DFT results

## ordered NbW0.8Mo0.2 [P4/mmm]
r²SCAN results
average volume per atom: 17 Å³ per atom

## MgYRh [P-62m]
PET-OMAD-S (machine-learned potential) results
average volume per atom: 20 Å³ per atom

## TaW2Mo [Fm-3m]
PBEsol results
average volume per atom: 16 Å³ per atom

## BaMgAuGa2 [Imm2]
PBEsol results
average volume per atom: 23 Å³ per atom